Computed values

formula & method & result \\
\hline
O$_{ads}$ on W(110) covered with one monolayer of Al (strain = -4.9%) & PET-MAD (a learned potential) & O adsorption energy at 1/4 ML -5.15 eV; O adsorption energy from 1/4 to 1/2 ML -4.89 eV; O adsorption energy from 1/2 to 1 ML -5.87 eV; upright O vibration at 1/4 ML 409 cm⁻¹ \\
substitutional Ga on Si site 2 (2 Ge and 2 Si neighbors) in layer 2 of the a-Ni$_{0.50}$(Si,Ge)0.50/Si$_{0.5}$Ge$_{0.5}$ interface (sample 1) & a tunnelling model on HSE06 with spin–orbit coupling & log10 of the contact resistivity in Ω cm² -9.17 \\